Computed values

Crystal & Case & Method & Result \\
\hline
the second intermediate in the aqueous cleavage of the Si-O bond of SiF3-OAs(OH)2 (a cluster model of arsenic-doped oxide) by HF with H3O⁺ & 3 further explicit waters, etchant at 1 mol/L, its parts already together, associative path; at this point: adduct & ωB97M-V/SMD//B3LYP-D4 & Si–O(leaving group) Wiberg bond index 0.59; intrinsic atomic orbital (IAO) charge on the Si center 2.06 e; intrinsic atomic orbital (IAO) charge of the departing oxygen -0.79 e \\
second transition state in the aqueous cleavage of the Si-O bond of Si(CH=CH2)(OH)2-OSiH3 (a cluster model of a low-k film or a silane's monolayer) by HF & 3 further explicit waters, etchant at 1 mol/L, associative path; at this point: H transfer & ωB97M-V/SMD//B3LYP-D4 & Si–O(leaving group) Wiberg bond index 0.41; intrinsic atomic orbital (IAO) charge on the Si center 1.81 e; intrinsic atomic orbital (IAO) charge of the departing oxygen -0.91 e \\
second intermediate in the aqueous cleavage of the Si-O bond of Si(OSiH3)2F-OSiH3 (a cluster model of SiO2) by F⁻ with NH4⁺ & 3 further explicit waters, etchant at 1 mol/L, its parts already together, associative path; at this point: adduct & ωB97M-V/SMD//B3LYP-D4 & Si–O(leaving group) Wiberg bond index 0.56; intrinsic atomic orbital (IAO) charge on the Si center 1.88 e; intrinsic atomic orbital (IAO) charge of the departing oxygen -1.01 e \\
the fourth intermediate in the aqueous cleavage of the Si-O bond of SiF3-OGe(OH)3 (a cluster model of SiGe's oxide) by HF & 3 further explicit waters, etchant at 1 mol/L, associative path; at this point: adduct & ωB97M-V/SMD//B3LYP-D4 & Si–O(leaving group) Wiberg bond index 0.29; intrinsic atomic orbital (IAO) charge on the Si center 1.99 e; intrinsic atomic orbital (IAO) charge of the departing oxygen -0.78 e \\
the second intermediate in the aqueous cleavage of the Si-O bond of Si(OSiH3)2(NH2)-OSiH3 (a cluster model of silicon oxynitride) by acid hydrolysis with H3O⁺ & 3 further explicit waters, etchant at 1 mol/L, associative path; at this point: adduct & ωB97M-V/SMD//B3LYP-D4 & Si–O(leaving group) Wiberg bond index 0.55; intrinsic atomic orbital (IAO) charge on the Si center 1.86 e; intrinsic atomic orbital (IAO) charge of the departing oxygen -1.00 e \\
third transition state in the aqueous cleavage of the Si-O bond of SiF3-OH by OH⁻ & 3 further explicit waters, etchant at 1 mol/L, associative path; at this point: 2 H transfers & ωB97M-V/SMD//B3LYP-D4 & Si–O(leaving group) Wiberg bond index 0.47; intrinsic atomic orbital (IAO) charge on the Si center 1.93 e; intrinsic atomic orbital (IAO) charge of the departing oxygen -0.80 e \\
the second transition state in the aqueous cleavage of the Si-O bond of Si(OH)3-OAs(OH)2 (a cluster model of arsenic-doped oxide) by H3PO4 & 3 further explicit waters, etchant at 1 mol/L, associative path; at this point: H transfer & ωB97M-V/SMD//B3LYP-D4 & Si–O(leaving group) Wiberg bond index 0.60; intrinsic atomic orbital (IAO) charge on the Si center 1.87 e; intrinsic atomic orbital (IAO) charge of the departing oxygen -0.85 e \\
second intermediate in the aqueous cleavage of the Si-O bond of SiH(OH)2-OSiH3 (a cluster model of hydrogen silsesquioxane) by water (helped by H3PO4) & 3 further explicit waters, etchant at 1 mol/L, associative path; at this point: adduct & ωB97M-V/SMD//B3LYP-D4 & Si–O(leaving group) Wiberg bond index 0.47; intrinsic atomic orbital (IAO) charge on the Si center 1.61 e; intrinsic atomic orbital (IAO) charge of the departing oxygen -0.99 e \\
third intermediate in the aqueous cleavage of the Si-O bond of Si(NH2)3-OSiH3 (a cluster model of silicon oxynitride) by HF & 3 further explicit waters, etchant at 1 mol/L, associative path; at this point: adduct & ωB97M-V/SMD//B3LYP-D4 & Si–O(leaving group) Wiberg bond index 0.56; intrinsic atomic orbital (IAO) charge on the Si center 1.79 e; intrinsic atomic orbital (IAO) charge of the departing oxygen -1.04 e; Si-F Wiberg bond order (new bond) 0.47 \\
first intermediate in the aqueous cleavage of the Si-O bond of Si(OH)3-OCH3 (a cluster model of deposited SiO2) by water & 3 further explicit waters, in pure water, associative path; at this point: adduct & ωB97M-V/SMD//B3LYP-D4 & Si–O(leaving group) Wiberg bond index 0.61; intrinsic atomic orbital (IAO) charge on the Si center 1.89 e; intrinsic atomic orbital (IAO) charge of the departing oxygen -0.75 e \\
TS2 of the aqueous SiF$_3$-OSi(OH)F$_2$ + F⁻ reaction (Si–O cleavage, cluster model of SiO$_2$) & 3 further explicit waters, etchant at 1 mol/L, associative path; at this point: Si-F forms and H transfer & ωB97M-V/SMD//B3LYP-D4 & Si–O(leaving group) Wiberg bond index 0.56; intrinsic atomic orbital (IAO) charge on the Si center 1.98 e; intrinsic atomic orbital (IAO) charge of the departing oxygen -1.03 e; Wiberg index for the partially formed Si-F bond 0.20 \\
first transition state in the aqueous cleavage of the Si-O bond of Si(OH)3-OTi(OH)3 (a cluster model of a silicate of Ti) by HF2⁻ & 3 further explicit waters, etchant at 1 mol/L, associative path; at this point: Si-F forms and H transfer & ωB97M-V/SMD//B3LYP-D4 & Si–O(leaving group) Wiberg bond index 0.73; intrinsic atomic orbital (IAO) charge on the Si center 1.90 e; intrinsic atomic orbital (IAO) charge of the departing oxygen -0.90 e; Wiberg index for the partially formed Si-F bond 0.21 \\
first transition structure for hydrolytic Si–O bond scission aided by HF in Si(OH)$_3$-OSiH$_3$ (a molecular model of SiO$_2$) in aqueous medium & 3 further explicit waters, etchant at 1 mol/L, associative path; at this point: Si-O forms & ωB97M-V/SMD//B3LYP-D4 & Si–O(leaving group) Wiberg bond index 0.66; intrinsic atomic orbital (IAO) charge on the Si center 1.91 e; intrinsic atomic orbital (IAO) charge of the departing oxygen -1.03 e; Wiberg index for the partially formed Si-O bond 0.22 \\
the first intermediate in the aqueous cleavage of the Si-O bond of Si-OH at a corner of the cube Si8O12, whose other corners bear H (a cluster model of SiO2) by HF with H3O⁺ & 3 further explicit waters, etchant at 1 mol/L, its parts already together, associative path; at this point: adduct & ωB97M-V/SMD//B3LYP-D4 & Si–O(leaving group) Wiberg bond index 0.57; intrinsic atomic orbital (IAO) charge on the Si center 1.90 e; intrinsic atomic orbital (IAO) charge of the departing oxygen -0.81 e; Si-F Wiberg bond order (new bond) 0.37 \\
second transition state in the aqueous cleavage of the Si-O bond of SiF3-OB(OH)2 (a cluster model of borosilicate glass) by HF2⁻ & 3 further explicit waters, etchant at 1 mol/L, associative path; at this point: Si-O forms and H transfer & ωB97M-V/SMD//B3LYP-D4 & Si–O(leaving group) Wiberg bond index 0.64; intrinsic atomic orbital (IAO) charge on the Si center 2.04 e; intrinsic atomic orbital (IAO) charge of the departing oxygen -0.87 e; Wiberg index for the partially formed Si-O bond 0.06 \\
third transition state in the aqueous cleavage of the Si-O bond of Si(OH)2-O in the ring Si(OH)2O(Si(OH)2O)3 (a cluster model of SiO2) by water & 3 further explicit waters, in pure water, associative path; at this point: H transfer & ωB97M-V/SMD//B3LYP-D4 & Si–O(leaving group) Wiberg bond index 0.43; intrinsic atomic orbital (IAO) charge on the Si center 1.87 e; intrinsic atomic orbital (IAO) charge of the departing oxygen -0.93 e \\
the second transition state in the aqueous cleavage of the Si-O bond of Si(OH)2(O⁻)-OSiH3 (a cluster model of SiO2 in an alkali) by water & 3 further explicit waters, in pure water, associative path; at this point: Si-O breaks & ωB97M-V/SMD//B3LYP-D4 & Si–O(leaving group) Wiberg bond index 0.27; intrinsic atomic orbital (IAO) charge on the Si center 1.88 e; intrinsic atomic orbital (IAO) charge of the departing oxygen -1.03 e \\
first intermediate in the aqueous cleavage of the Si-O bond of SiF3-OAs(OH)2 (a cluster model of arsenic-doped oxide) by acid hydrolysis with H3O⁺ & 3 further explicit waters, etchant at 1 mol/L, associative path; at this point: adduct & ωB97M-V/SMD//B3LYP-D4 & Si–O(leaving group) Wiberg bond index 0.72; intrinsic atomic orbital (IAO) charge on the Si center 2.03 e; intrinsic atomic orbital (IAO) charge of the departing oxygen -0.96 e \\
Si(OH)$_3$-OSi(OSiH$_3$)$_3$ in water & before any attack on the bond shown by the dash & ωB97M-V/SMD//B3LYP-D4 & Si–O(leaving group) Wiberg bond index 0.70; intrinsic atomic orbital (IAO) charge on the Si center 1.96 e; intrinsic atomic orbital (IAO) charge of the departing oxygen -1.02 e; E$_{HOMO}$ -11.056 eV; LUMO energy (may be a diffuse state) 0.584 eV \\
third transition state in the aqueous cleavage of the Si-O bond of Si(OH)3-OGe(OH)3 (a cluster model of SiGe's oxide) by HF2⁻ & 3 further explicit waters, etchant at 1 mol/L, associative path; at this point: Si-O breaks & ωB97M-V/SMD//B3LYP-D4 & Si–O(leaving group) Wiberg bond index 0.24; intrinsic atomic orbital (IAO) charge on the Si center 1.94 e; intrinsic atomic orbital (IAO) charge of the departing oxygen -0.83 e \\
the second transition state in the aqueous cleavage of the Si-O bond of Si(OH)3-OSiH3 (a cluster model of SiO2) by NH2OH (by its O) & 3 further explicit waters, etchant at 1 mol/L, associative path; at this point: H transfer & ωB97M-V/SMD//B3LYP-D4 & Si–O(leaving group) Wiberg bond index 0.42; intrinsic atomic orbital (IAO) charge on the Si center 1.87 e; intrinsic atomic orbital (IAO) charge of the departing oxygen -0.89 e \\
second intermediate in the aqueous cleavage of the Si-O bond of Si-OH at a corner of the cage Si4O6, whose other corners bear H (a cluster model of SiO2) by HF with H3O⁺ & 3 further explicit waters, etchant at 1 mol/L, its parts already together, associative path; at this point: adduct & ωB97M-V/SMD//B3LYP-D4 & Si–O(leaving group) Wiberg bond index 0.43; intrinsic atomic orbital (IAO) charge on the Si center 1.94 e; intrinsic atomic orbital (IAO) charge of the departing oxygen -0.69 e; Si-F Wiberg bond order (new bond) 0.63 \\